DFT results

Compound & System & Functional & Remark & Binding energy (positive if bound) relative to interstitial H 6.5 Å into the amorphous Al2O3 (Fermi level at the VBM of monolayer MoS2) [eV] & Binding energy (positive if bound) relative to interstitial H 6.5 Å into the amorphous Al2O3 (Fermi level at mid-gap of monolayer MoS2) [eV] & Binding energy (positive if bound) relative to interstitial H 6.5 Å into the amorphous Al2O3 (Fermi level at the CBM of monolayer MoS2) [eV] \\
\hline
O DB (two Al backbonds) + H near the a-Al₂O₃/ML-MoS₂ interface & 1.8 Å from interface 1 on the amorphous Al₂O₃ side & r2SCAN+rVV10 & one site in one model; a lower structure may be missing; not checked against measurements & 1.19 & 1.19 & 1.19 \\